Task: estimate the r²SCAN+rVV10 result for a free-standing (101) film of 4 cation layers cut from polar orthorhombic (Pca21) HfO2 (polar axis c, 1×2 cell, with 1 × (O²⁻ added on the positive face and O²⁻ taken off on the negative face) per 73 Å² cell) (remark: not checked against measurements; it may have no barrier to the lower form; only metastable).
Answer: σ_surf along the 5.01 Å cell vector (tension-positive convention) -0.73 N/m, diagonal component of the surface stress tensor perpendicular to the 5.01 Å lattice vector (tension taken as positive) 5.95 N/m and magnitude of the surface shear stress along the 5.01 Å cell edge 1.04 N/m